formula	space group	functional	shear modulus [GPa]	tensile modulus [GPa]
Ba2(O2)2·H2O	Fmm2	r2SCAN	12	34
InBe8Zn6CuS16	R3m	r2SCAN	44	112
monoclinic WO3	P21/c	r2SCAN+U	48	104
Li3Mg12FeO16	Im-3m	r2SCAN+U	118	281
RbAgZrS3	Cmcm	r2SCAN	24	60
Ti2V3C4	C2/m	r2SCAN	159	389
ThPd2La4Te8	P21	r2SCAN+rVV10	24	62
Mn4ZnY2Te4O24	P-1	r2SCAN+U	52	137
Pd13Na3Si2	P4/mmm	r2SCAN	41	111
ScW2Mo	P4/nmm	r2SCAN	86	216
Ca4N2Cl	R-3m	r2SCAN+rVV10	18	48
Fe2GaV3O12	P-1	r2SCAN+U	45	117
V2PaSi2C	P4/mmm	r2SCAN	134	327
TiNa2As2	Ibam	r2SCAN+rVV10	11	29
Ta4Mg9Li10O24	P1	r2SCAN	91	220
Hg2AgBa2CsTe2Se2F2	Cm	r2SCAN+rVV10	14	37